Simulation summary

At the HSE06 on r2SCAN geometries level, an O atom (bonded to 2 In and 1 Zn; 2.73 Å from the defect) at interstitial H (charge -1; as H on metal; nearest metals In at 1.8 Å, In at 1.9 Å, In at 3.1 Å, In at 3.3 Å and Ga at 3.4 Å) in amorphous 3:1:1 indium-gallium-zinc oxide (remark: such values missed their lab check; a learned potential made the glass; usually not the lowest form at this charge) shows a ¹⁷O quadrupole coupling C_Q (eQV_zz/h) of 5.68 MHz.
At the HSE06 on r2SCAN geometries level, an O atom (bonded to 1 In and 2 Zn; 3.22 Å from the defect) at interstitial H (charge -1; as H on metal; nearest metals Ga at 1.7 Å, Zn at 1.7 Å, Ga at 2.4 Å, In at 2.9 Å and In at 2.9 Å) in amorphous 3:2:1 indium-gallium-zinc oxide (remark: such values missed their lab check; a learned potential made the glass; usually not the lowest form at this charge) shows a ¹⁷O quadrupole coupling C_Q (eQV_zz/h) of 5.69 MHz.
At the HSE06 on r2SCAN geometries level, an O atom (bonded to 1 Ga and 2 Zn; 2.82 Å from the defect) at interstitial H (charge +1; as a hydroxyl; nearest metals Zn at 2.3 Å, Zn at 2.5 Å, Ga at 2.6 Å, Zn at 2.8 Å and Zn at 2.9 Å) in amorphous Ga-Zn mixed oxide with a molar Ga-to-Zn ratio of 1:2 (remark: such values missed their lab check; a learned potential made the glass; the sign means little, as η is near 1) shows a ¹⁷O quadrupole coupling C_Q (eQV_zz/h) of -3.24 MHz.
At the r²SCAN level, an O atom (bonded to 4 Zn; 3.16 Å from the defect) at an O vacancy (charge +2; the missing O was bonded to 1 Ga and 3 Zn; nearest metals Zn at 2.3 Å, Zn at 2.4 Å, Zn at 2.6 Å, Ga at 3.0 Å and Zn at 3.4 Å) in amorphous 2:1:3 indium-gallium-zinc oxide (remark: such values missed their lab check; a learned potential made the glass) shows a ¹⁷O quadrupole coupling C_Q (eQV_zz/h) of -3.35 MHz and a quadrupolar asymmetry parameter η$_Q$ of 0.32.
At the LAK on r2SCAN geometries level, an O atom (bonded to 2 In, 1 Ga and 1 Zn; 3.48 Å from the defect) at an O vacancy with one H 4.4 Å away (charge +1; as H on metal; the missing O was bonded to 2 Ga and 1 Zn; the metals nearest to the vacant site are Ga at 1.8 Å, Ga at 2.0 Å, Zn at 2.7 Å, Zn at 2.9 Å and Zn at 3.2 Å) in a-InGaZnO$_4$ model prepared by cooling at 3 K/ps (remark: such values missed their lab check; a learned potential made the glass; the sign means little, as η is near 1) shows a ¹⁷O quadrupole coupling C_Q (eQV_zz/h) of -2.09 MHz.
At the HSE06 on r2SCAN geometries level, an O atom (bonded to 1 Ga and 2 Zn; 2.93 Å from the defect) at an O vacancy with one H 3.1 Å away (charge -1; as H on metal; the missing O was bonded to 2 Ga and 1 Zn; the metals nearest to the vacant site are In at 1.8 Å, Zn at 2.1 Å, Ga at 2.7 Å, In at 3.0 Å and Ga at 3.1 Å) in amorphous In-Ga-Zn oxide (In:Ga:Zn = 1:1:2) (remark: such values missed their lab check; a learned potential made the glass; it may ionize in a larger cell; metals trap two of the electrons, and in HSE06 such forms are almost never as stable as charge +1; the sign means little, as η is near 1) shows a ¹⁷O quadrupole coupling C_Q (eQV_zz/h) of -4.40 MHz.
At the r²SCAN level, an O atom (bonded to 3 In and 1 Zn at 1.91 to 2.33 Å) in amorphous In-Zn mixed oxide with a molar In-to-Zn ratio of 2:1 (pristine, quenched model 6) (remark: such values missed their lab check; a learned potential made the glass) shows a ¹⁷O quadrupole coupling C_Q (eQV_zz/h) of 2.90 MHz and a quadrupolar asymmetry parameter η$_Q$ of 0.70.
At the r²SCAN level, an O atom (bonded to 3 In and 1 Zn; to 4 In without the defect; 3.36 Å from the defect) at interstitial H (charge -1; as a hydroxyl; nearest metals In at 2.6 Å, In at 2.7 Å, In at 2.7 Å, In at 3.0 Å and In at 3.1 Å) in amorphous In-Zn mixed oxide with a molar In-to-Zn ratio of 5:1 (remark: such values missed their lab check; a learned potential made the glass; it may ionize in a larger cell; metals trap two of the electrons, and in HSE06 such forms are almost never as stable as charge +1; includes a lasting rearrangement of the glass) shows a ¹⁷O quadrupole coupling C_Q (eQV_zz/h) of -1.73 MHz and a quadrupolar asymmetry parameter η$_Q$ of 0.59.
According to HSE06 on r2SCAN geometries, an O atom (bonded to 3 Ga; to 2 Ga and 1 Zn without the defect; 3.01 Å from the defect) at an O vacancy (charge +2; the missing O was bonded to 3 Ga; nearest metals Ga at 2.6 Å, Ga at 2.7 Å, Ga at 2.8 Å, Ga at 3.0 Å and Ga at 3.4 Å) in amorphous Ga-Zn mixed oxide with a molar Ga-to-Zn ratio of 5:1 (remark: such values missed their lab check; a learned potential made the glass) has a ¹⁷O quadrupole coupling C_Q (eQV_zz/h) of 4.58 MHz.
According to r²SCAN, an O atom (bonded to 1 Ga and 2 Zn at 1.87 to 1.95 Å) in amorphous Ga-Zn oxide (Ga:Zn = 2:1) (defect-free, quenched sample 8) (remark: such values missed their lab check; a learned potential made the glass) has a ¹⁷O quadrupole coupling C_Q (eQV_zz/h) of 5.19 MHz and a quadrupolar asymmetry parameter η$_Q$ of 0.17.
According to r²SCAN, an O atom (bonded to 1 In, 1 Ga and 2 Zn; 1.89 Å from the defect) at an O vacancy (charge 0; the missing O was bonded to 2 In and 2 Zn; nearest metals In at 1.8 Å, In at 1.9 Å, Zn at 2.0 Å, Zn at 2.6 Å and Ga at 3.7 Å) in amorphous 5:1:6 indium-gallium-zinc oxide (remark: such values missed their lab check; a learned potential made the glass) has a ¹⁷O quadrupole coupling C_Q (eQV_zz/h) of 1.67 MHz and a quadrupolar asymmetry parameter η$_Q$ of 0.21.
According to r²SCAN, an O atom (bonded to 2 In and 1 Ga; 2.25 Å from the defect) at an O vacancy (charge +2; the missing O was bonded to 1 In and 2 Ga; nearest metals Ga at 2.1 Å, In at 2.3 Å, Ga at 2.4 Å, Ga at 3.0 Å and In at 3.5 Å) in amorphous In-Ga mixed oxide with a molar In-to-Ga ratio of 1:1 (remark: such values missed their lab check; a learned potential made the glass) has a ¹⁷O quadrupole coupling C_Q (eQV_zz/h) of 5.01 MHz and a quadrupolar asymmetry parameter η$_Q$ of 0.15.
At the HSE06 on r2SCAN geometries level, an O atom (bonded to 1 In and 2 Ga; 2.81 Å from the defect) at interstitial H (charge +1; as a hydroxyl; nearest metals Ga at 2.4 Å, In at 2.5 Å, In at 2.5 Å, Zn at 2.7 Å and Ga at 2.9 Å) in amorphous 1:3:2 indium-gallium-zinc oxide (remark: such values missed their lab check; a learned potential made the glass) shows a ¹⁷O quadrupole coupling C_Q (eQV_zz/h) of 3.56 MHz.
At the r²SCAN level, an O atom (bonded to 4 In; 3.36 Å from the defect) at an O vacancy (charge +2; the missing O was bonded to 4 In; nearest metals In at 2.4 Å, In at 2.4 Å, In at 2.4 Å, In at 2.5 Å and In at 3.1 Å) in In$_2$O$_3$ in the amorphous phase (remark: such values missed their lab check; a learned potential made the glass) shows a ¹⁷O quadrupole coupling C_Q (eQV_zz/h) of 2.30 MHz and a quadrupolar asymmetry parameter η$_Q$ of 0.06.
According to r²SCAN, an O atom (bonded to 2 In and 2 Ga; 3.06 Å from the defect) at an O vacancy holding one H (charge +1; as H on metal; the missing O was bonded to 2 Ga and 1 Zn; nearest metals Ga at 1.9 Å, Ga at 1.9 Å, Zn at 2.3 Å, Zn at 3.6 Å and Zn at 3.7 Å) in amorphous 1:4:1 indium-gallium-zinc oxide (remark: such values missed their lab check; a learned potential made the glass) has a ¹⁷O quadrupole coupling C_Q (eQV_zz/h) of 4.93 MHz and a quadrupolar asymmetry parameter η$_Q$ of 0.84.
According to HSE06 on r2SCAN geometries, an O atom (bonded to 3 Ga; 1.98 Å from the defect) at interstitial H (charge -1; as a hydroxyl; nearest metals Ga at 2.3 Å, Ga at 2.5 Å, Ga at 2.7 Å, Ga at 2.8 Å and Ga at 3.0 Å) in amorphous Ga2O3 (remark: such values missed their lab check; a learned potential made the glass; metals trap two of the electrons; includes a lasting rearrangement of the glass) has a ¹⁷O quadrupole coupling C_Q (eQV_zz/h) of 3.93 MHz.